According to PBE+D3(BJ), a sheet of HfVS4 (P2/m) (thickness of 2 layers) has a magnetization M of 0.2 μB/atom.
At the GGA-PBEsol level, a (001)-oriented surface of gadolinium nitride (GdN) (Fm-3m) (film thickness 19.7 Å) (remark: doubtful) shows a density of electronic states g(E) within roughly 0.2 eV on either side of the Fermi level of 0.034 states/eV per atom and a spin polarization near the Fermi level of 72.64 %.